Computed values

RhSnIrO6 (space group P42nm)
functional: r²SCAN
maximum ρλ over the transport axes: 622 ×10⁻¹⁶ Ω m²

Y6Ni2Ru (space group Immm)
functional: r²SCAN
maximum ρλ over the transport axes: 41.3 ×10⁻¹⁶ Ω m²

Zr4RuN2 (space group Cmcm, #63)
functional: r²SCAN
maximum ρλ over the transport axes: 24.6 ×10⁻¹⁶ Ω m²

LaAl3Ge3 (space group R-3, #148)
functional: r²SCAN
maximum ρλ over the transport axes: 897 ×10⁻¹⁶ Ω m²

SrPdAl4 (space group Pmma, #51)
functional: r²SCAN
maximum ρλ over the transport axes: 35.1 ×10⁻¹⁶ Ω m²

Ti2Fe5AlB2 (space group P4/mbm, #127)
functional: r²SCAN
maximum ρλ over the transport axes: 42.1 ×10⁻¹⁶ Ω m²
current spin polarization: 38 %

Ca2NiPd2 (space group Immm, #71)
functional: r²SCAN
maximum ρλ over the transport axes: 33.2 ×10⁻¹⁶ Ω m²

LaMg4Pt2 (space group P42/mnm, #136)
functional: r²SCAN
maximum ρλ over the transport axes: 18.8 ×10⁻¹⁶ Ω m²